Calculated properties

[ωB97M-V//ωB97X-D3(BJ)] gas-phase dissociative ionization e⁻ + BMe3(NHMe2) → BMe2(NHMe2)⁺ + CH3 + 2 e⁻ (remark: not checked against measurements): thermochemical threshold energy at 0 K = 8.30 eV
[LDA on PBEsol geometries] Al3Sc [Pm-3m], randomly placed interstitial B atoms, 2.9 per 100 lattice sites: density of states at the Fermi level = 0.34 states/(eV atom)
[r2SCAN molecular dynamics] (001) face of monoclinic HfO2, reconstructed while bare and then modified by replacing O with 2 Cl at 2.8 per nm², recoil ejection of HfCl from the surface, outward-normal kick to the whole HfCl group incl. shared ligands, 5 Hf-O, 1 Hf-Cl and 1 Cl-Hf bonds to the surface, Hf 3.62 Å below the highest atom, 1.06 nm² cell, 0 K, one trajectory, 25.31 eV recoil, departing fragment = kicked atoms plus ligands that stayed on them, minus any that broke away: kinetic energy of the departing fragment along the normal (at 244.41 fs) = 3.24 eV
[HISS] O vacancy near the o-HfO2(100)/a-Al2O3 interface, 3.9 Å into the amorphous Al2O3 from interface 2, at a site bonded to 3 Al, Fermi level at the VBM of orthorhombic HfO2, against O2 molecules (remark: one site in one model; a nearby site is lower; a lower state of another sort isn't counted; includes a wider rearrangement of the stack; not converged with the cell's size; a lower structure may be missing; not checked against measurements): formation energy (charge +2) = -2.73 eV
[PBEsol on rescaled r2SCAN geometries] additional Cl atom in a-Ta4N, in one cell, at the highest saddle of the easiest endless path, with nearby atoms Ta 2.30, Ta 2.30, Ta 2.41, Ta 2.51, Ta 2.79, Ta 2.80 Å away, without zero-point energy (remark: not checked against measurements; for H in metallic glasses such barriers are mostly above the measured ones; a learned potential made the glass): activation energy of permeation (per atom, from Cl2 gas) = 2.72 eV
[PBEsol ΔSCF on r2SCAN+rVV10 geometries] clean Ru(0001) surface, C atom (bonded to O and 2 C, and to Ru of the surface; C-O 1.30 Å, C-C 1.46 to 1.49 Å, C-surface Ru 2.48 Å) of intact adsorbed Ru(acac)3, 0.63 nm⁻² coverage (remark: its lab check passed, but had no case like this; partly dissociated, with a bond stretched by over 18%): core-level C 1s binding energy (from the Fermi level, calibrated to one measured line) = 286.06 eV
[r2SCAN+rVV10] Si- and Ce-codoped o-ZrO2 (Pca2₁), Si at 3.12% and Ce at 3.12% of the cation sublattice, unstressed, one Zr30SiCeO64 SQS, +P to −P along the lowest unconstrained path located, 32 f.u. switched (remark: not checked against measurements; the path passes a structure below both polar states; its saddle is one of uniform reversal): switching barrier = 2.6 meV per formula unit
[PBEsol] Pt_5 supported on β-Si3N4 (10-10) with 4.5 NH2 per nm² and 4.5 NH per nm², most stable cluster geometry obtained, surface reaction not included (remark: the same calculation in r2SCAN+rVV10 missed its lab check; an atom lies within the surface; may include a change of the surface itself; a lower flat form between the capping groups may have been missed; the flat form isn't level): binding energy per atom against isolated adatoms (positive if bound) = 1.17 eV
[r2SCAN] 4H-SiC [P63mc], Si on C's site next to Ti on Si's site, 4H polytype, charge +3, Cs symmetry, local vibrational mode: the highest of 6, in a phonon gap (remark: its lab check passed, but had no case like this; the ground state's spin is unsure): isotope shift of the harmonic wavenumber (³⁰Si in place of ²⁸Si at the defect's Si) = -2.8 cm-1, isotope shift of the harmonic wavenumber (¹³C in place of ¹²C at a C 1.93 Å from the defect's Si) = -12.5 cm-1
[r2SCAN on HSE06 geometries] corundum (Al2O3), substitutional vanadium impurity at the Al site, charge +1, spin 1/2, about C1 symmetry, nucleus: O with 3 Al at 1.87 to 2.00 Å and 1 V at 2.00 Å, 2.0 Å from the atom with the most spin: quadrupole coupling eQVzz/h of ¹⁷O = 2.71 MHz, net spin on the atom (in its Voronoi cell) = 0.016 electrons
[r2SCAN] tetragonal CuAl2 [I4/mcm, tetragonal], point defect Mn_Cu, θ-phase supercell with 96 lattice sites: Bader charge of Mn = -1.84 e, shortest Mn-Cu distance = 2.42 Å, displacement of Mn off the lattice site = 0.00 Å, coordination number of Mn = 10, relaxation volume = 2.9 Å³, lowest principal value of the elastic dipole tensor = 1.9 eV
[r2SCAN+rVV10] amorphous SiO2 surface with 4.1 OH groups per square nanometer, reaction O-H* + O-InCl2* → (O)2InCl* + HCl (later ligand exchange; following O-H* + InCl3 → O-InCl2* + HCl; the grafted In is bonded to one O and one OH of the surface), simulation box cross-sectional area: 1.45 nm2 (remark: one patch of a glass that a learned potential made; the saddle may be that of another motion): zero-point correction to the activation barrier = -0.11 eV
[rev-vdW-DF2] Ir(111) with fcc-site O at one-quarter-monolayer coverage in a (2×2) arrangement, band of the umbrella of CH3 bonded to Pt (the lower in wavenumber of 2 such; 2 modes per cell) at the reacting site after the step Pt(MeCp)Me3 → C9H15Pt* + H* (Pt(MeCp)Me3 dissociates at a C-H bond of the ring's methyl), computational cell 1.0 nm² in area (remark: not checked against measurements; the product may have lower forms): infrared intensity (per cell, field normal to the surface) = 2.3 km/mol
[RPBE] 5-atom manganese cluster on the (111) surface of rhodium, most stable cluster geometry obtained, surface reaction not included (remark: the same calculation in r2SCAN+rVV10 missed its lab check): binding energy per atom against isolated adatoms (positive if bound) = 0.19 eV, energy to detach one atom as an isolated adatom = 0.33 eV, binding energy per atom against free atoms (positive if bound) = 3.25 eV, energy to split into adsorbed clusters of 3 and 2 atoms = 0.41 eV
[PBEsol on HSE06 geometries] diamond cubic Si [Fd-3m, cubic], (Au_Si + Li_i) complex, charge +1, spin 3/2, about C3v symmetry, nucleus: Si with 3 Si at 2.34 Å and 1 Au at 2.42 Å, 2.42 Å from the atom with the most spin (remark: the ground state is unsure): net spin on the atom (in its Voronoi cell) = 0.204 electrons
[HSE06 on r2SCAN geometries] amorphous In-Ga-O with In:Ga = 2:1, O atom (bonded to 3 In and 1 Ga; 3.17 Å from the defect) at an O vacancy holding two H (charge 0; as two H on metals; the missing O was bonded to 2 In and 2 Ga; nearest metals In at 1.9 Å, Ga at 2.1 Å, In at 2.1 Å, Ga at 2.9 Å and Ga at 3.4 Å) (remark: such values missed their lab check; a learned potential made the glass; includes a lasting rearrangement of the glass): quadrupole coupling C_Q of ¹⁷O = 3.11 MHz
[PBEsol] Zn/F co-substituted anatase TiO2 with 1 Zn on the Ti sublattice and 2 F on the O sublattice per 16 f.u., most stable configuration found, cell and ions fully relaxed, P-4m2 symmetry, ideal anatase axes (a ≤ b), single-domain response at fixed strain, T = 0 K (remark: the same calculation in r2SCAN+rVV10 missed its lab check): mean static permittivity = 48.2, static permittivity along a = 58.7, static permittivity along b = 58.7, static permittivity along c = 27.4
[HSE06-D3(BJ)//r2SCAN+rVV10] hydroxylated wurtzite ZnO(10-10), with 3.0 terminal OH, 3.0 bridging OH and 3.0 H2O per nm², reaction O-H* + Zr(NMe2)4 → O-Zr(NMe2)3* + HNMe2 (first ligand exchange), 1.34 nm² cell (remark: r2SCAN+rVV10 missed its lab check on barriers; a barrierless path may exist; a higher saddle may lie on the way; a lower path may exist; the saddle covers only a later part of the step; the saddle covers only part of the step): reverse barrier (from the adsorbed products) = 0.27 eV
[RPBE on rescaled r2SCAN geometries] cubic Cu [Fm-3m, cubic], (100) cleavage with Ge replacing Cu atoms at the fracture plane, germanium sheet concentration 3.92/nm², equivalent to 1 in every 4 primitive planar cells, neutral supercell, split at an interlayer distance of 1.79 Å (remark: the same calculation in r2SCAN missed its lab check): change in the relaxed work of separation per Ge atom (its segregation energy from the crystal to the new surface, negative if it embrittles) = -0.59 eV, relative change in the relaxed work of separation (from the pure crystal's) = -14.0 %
[r2SCAN] amorphous multicomponent oxide with In, Ga and Zn cations in a mole ratio of 1:2:1, Zn atom (bonded to 4 O; 3.46 Å from the defect) at an O vacancy (charge +2; the missing O was bonded to 1 In, 2 Ga and 1 Zn; nearest metals In at 2.2 Å, Ga at 2.3 Å, Ga at 2.3 Å, Zn at 2.4 Å and Ga at 3.2 Å) (remark: not checked against measurements; a learned potential made the glass; includes a lasting rearrangement of the glass; without the cell's charged background, about 0.2 eV higher per unit of positive charge; with the core hole its sign may differ): initial-state Zn 1s binding-energy shift (relative to its element's mean in the defect-free film) = 0.45 eV, initial-state Zn 1s binding-energy shift (relative to the same atom without the defect) = 0.02 eV
[HSE06] Si2N2O [Cmc21], B on Si's site next to P on Si's site, charge +1, spin 1/2, about C1 symmetry, nucleus: B with 1 O at 1.43 Å and 3 N at 1.54 to 1.66 Å, part of the defect, 1.66 Å from the atom with the most spin (remark: not fully relaxed; in a test radical the isotropic part was over 25% off the all-electron value): isotropic ¹¹B hyperfine coupling a = -15.9 MHz, axial ¹¹B hyperfine coupling b (A∥ = a + 2b) = 2.02 MHz
[HSE06] amorphous In-Zn-O with In:Zn = 1:3, interstitial H (charge 0; as H on metal; nearest metals Zn at 1.8 Å, Zn at 1.8 Å, Zn at 2.4 Å, Zn at 3.0 Å and Zn at 3.1 Å) (remark: not checked against measurements; a learned potential made the glass; the structure isn't a minimum in HSE06): energy relative to the mean of the two neighbouring charge states (positive if this form is never stable, counting only the hydride at -1) = 2.37 eV
[HSE06 ΔSCF on r2SCAN geometries] low-density non-crystalline InGaZnO4 (mass density 5.53 g/cm³), metal atom (of those within 4 Å) whose 1s level changes most at interstitial H (charge +1) (remark: not checked against measurements; a learned potential made the glass; without the cell's charged background, about 0.2 eV higher per unit of positive charge; some sites include a lasting rearrangement of the glass): core-level In 3d binding-energy shift (relative to its element's mean in the defect-free film, lowest of 12 sites where that is In) = -0.30 eV, core-level In 3d binding-energy shift (relative to its element's mean in the defect-free film, highest of 12 sites where that is In) = 0.77 eV, core-level In 3d binding-energy shift (relative to its element's mean in the defect-free film, mean over the 8 sites where it's bonded to 5 O) = 0.43 eV
[rev-vdW-DF2 on r2SCAN+rVV10 geometries] amorphous Si4O5N2, reaction Si-O + HCl → Si-Cl + H-O of one molecule with one Si-O bond, at one 1.63 Å bond picked for a low transition state, with the attacked Si bonded to 3 O and 1 N, and the leaving O to 2 Si at an angle of 131° to the bond (remark: barely checked against measurements; a learned potential made the glass; probably about 0.2 eV too low, to judge by coupled cluster on molecules; the attacked bond doesn't fully break): transition-state energy (relative to the free gas and the empty glass) = 0.49 eV, activation barrier (from the molecule's lowest state beside the bond) = 0.90 eV
[harmonic transition-state theory on rev-vdW-DF2] the reaction Al(CH3)2ClF* → Al(CH3)2Cl* + F* on Al/Ru-terminated RuAl(110) (remark: this method missed its lab check on barriers; only an estimate, as no saddle converged): log10 of the backward rate constant in s⁻¹ (300 °C, per site at unit coverages) = 7.5
[rev-vdW-DF2 on r2SCAN+rVV10 geometries] amorphous SiOCN (hydrogen content 11 at.%, cell composition Si40O40N18C10H14), reaction Si-N + CH3OH → Si-OCH3 + H-N of one molecule with one Si-N bond, one representative 1.78 Å bond forming Si–N–Si angles of 109° and 126°, with 1 O, 2 N and 1 C ligands on the attacked Si and 3 Si on the leaving N (remark: barely checked against measurements; the glass is a bond-switching model; probably about 0.2 eV too low, to judge by coupled cluster on molecules; the attacked bond doesn't fully break; a higher saddle may lie on the way): transition-state energy (relative to the free gas and the empty glass) = 2.25 eV, activation barrier (from the molecule's lowest state beside the bond) = 2.31 eV
[ωB97M-V/C-PCM//B3LYP-D4] Al–N bond cleavage in AlCl2(H2O)-NHAl(OH)2(H2O) (a cluster model of AlN) by HF together with H3O⁺ in aqueous solution, route starting with metal binding of the new group, in 1 M pre-associated etchant with 3 extra explicit solvent waters (remark: this method missed its lab check; the metal has fewer neighbors than in many solids, so may react far more easily than its film; the metal may hold too few waters; ωB97M-V's barriers on metals are below measured ones; forms with a further bridge, which can be much lower, were left out): Gibbs energy barrier at 25 °C (largest rise from the reactants or any minimum reached first) = 57.1 kJ/mol, log10 of the Eyring rate per bond in s⁻¹ (25 °C, 1 mol/L of preassociated etchant) = 2.8
[TASK] gallium vacancy near the heterointerface of pseudomorphic Al0.25Ga0.75N grown on GaN(0001), 4.2 Å into Al0.25Ga0.75N from interface 1, Ga-face (0001) GaN against Al0.25Ga0.75N, site bonded to 4 N (remark: one site in one model; a metastable level in HSE06; a broken-symmetry spin state; the same calculation in HSE06 missed its lab check): transition level above valence band of GaN (+1/0) = 0.02 eV
[r2SCAN] Ga at the Cu(111)/bcc Ta(110) coincidence interface, 1 solute per 0.78 nm², 14:10 surface unit cell match, twist angle 10.2°, Ta strain 3.1% and -2.7% (remark: this method missed its lab check; an idealized interface, with no sites tried inside the Ta; the conductor would break within itself first): Rice-Wang change in the work of separation per solute atom (negative if embrittling) (solute on the Ta fracture surface) = 0.14 eV, change in the work of separation per area (solute on the Ta fracture surface) = 0.03 J/m²
[PBE0-D3(BJ)//ωB97X-D3(BJ)] gas-phase abstraction pathway from PtF6 + SiCl3 to PtF5 + SiCl3F (remark: the same calculation in ωB97M-V missed its lab check on transition metals' reaction enthalpies; strong spin-orbit coupling is left out): reaction enthalpy at 298 K = -418.7 kJ/mol
[r2SCAN] V_As–2H complex near the Al2O3/Ga-terminated GaAs(001) interface, 1.7 Å into the GaAs from interface 1, its upper cation-terminated (001) face against Al2O3 (remark: one site in one model; one charge is only metastable; includes a wider rearrangement of the stack; the same calculation in HSE06 missed its lab check): transition level above valence band of GaAs (-1/-2) = 1.77 eV, transition level above valence band of GaAs (-1/-3) = 1.47 eV
[HSE06 on r2SCAN geometries] amorphous multicomponent oxide with In, Ga and Zn cations in a mole ratio of 10:1:1, O atom (bonded to 4 In; 2.77 Å from the defect) at an O vacancy with one H 2.7 Å away (charge -1; as H on metal; the missing O was bonded to 3 In; the metals nearest to the vacant site are Ga at 1.6 Å, In at 2.1 Å, In at 2.1 Å, In at 2.2 Å and In at 3.9 Å) (remark: such values missed their lab check; a learned potential made the glass; it may ionize in a larger cell; metals trap two of the electrons, and in HSE06 such forms are almost never as stable as charge +1): quadrupole coupling C_Q of ¹⁷O = 1.99 MHz